Compound & Space group & System & Functional & Remark & Isotropic ⁸⁹Y hyperfine coupling a [MHz] & Axial ⁸⁹Y hyperfine coupling b (A∥ = a + 2b) [MHz] \\
\hline
cubic Y$_2$O$_3$ & Ia$\bar{3}$ & Sb substituting for Y, charge -3, spin 1/2, on the Y site with 6 O at a mean 2.28 Å, about C2 symmetry, nucleus: Y with 6 O at 2.19 to 2.35 Å, 5.85 Å from the atom with the most spin, mean of 2 alike & DD-PBE0 on HSE06 geometries & this charge is never the stable one; the isotropic part lacks core polarization & -4.03 & -0.21 \\
polar orthorhombic HfO$_2$ & Pca2$_1$ & Y substituting for Hf neighboring Ti substituting for Hf, charge 0, spin 1/2, about C1 symmetry, nucleus: Y with 7 O at 2.14 to 2.55 Å, part of the defect, 4.67 Å from the atom with the most spin & DFT-HSE06 & hardly checked against measurements for such a metal; a lower, rearranged state exists; the electron may be partly the host's own; the isotropic part lacks core polarization & -1.55 & -1.05 \\